compound; case; method; remark; nearest-neighbour distance of the H atom (H–Si), q = 0 [Å]
interstitial H near the Si(001)/Al2O3 interface; 7.9 Å into the Si from interface 2, the lower (001) face of Si against Al2O3, bonded to 2 Si at charge +1, bonded to 1 Si at charge -1; HSE06; one site in one model; 1.614